PBEsol predicts that FeNi5 (Cmmm) (+4.5% uniaxial strain along [001], other dimensions held) has an average distance from each atom to its closest neighbor of 2.444 Å, a shortest bond length from Fe to its first coordination sphere of 2.438 Å and a largest Fe–ligand distance in the first coordination shell of 2.520 Å.

r2SCAN predicts that La8AsP3Sb4 (I4/mmm) (on the lattice of Y8AsP3Sb4) has an average distance from each atom to its closest neighbor of 2.981 Å and an average distance from the La site to its 6 nearest neighbors of 2.991 Å.

HSE06 gives ZnPb3SSe3 (Cm) (on the lattice of Pb3CdSSe3) an average distance from each atom to its closest neighbor of 2.663 Å and an average distance from the Zn site to its 6 nearest neighbors of 2.882 Å.

r2SCAN predicts that Pd3Ir4V (I4/mmm) (on the lattice of VIr4Ni3) has an average distance from each atom to its closest neighbor of 2.565 Å and an average distance from the Pd site to its 12 nearest neighbors of 2.630 Å.